First-principles data

When triclinic KYSnS4 (P-1) is calculated with HSEsol, the volume is 27 Å³/atom.

When hexagonal Sc3HfN4 (P63/mmc) is calculated with DFT-r2SCAN, the spin polarisation of the current, negative for the minority spin is -15 %, the lowest plasma frequency of any direction is 1.70 eV, the highest plasma frequency of any direction is 2.99 eV, the resistivity times mean free path is 32.4 10⁻¹⁶ Ω m², the resistivity times mean free path, along the best axis is 25.1 10⁻¹⁶ Ω m² and the resistivity times mean free path, along the worst axis is 77.5 10⁻¹⁶ Ω m².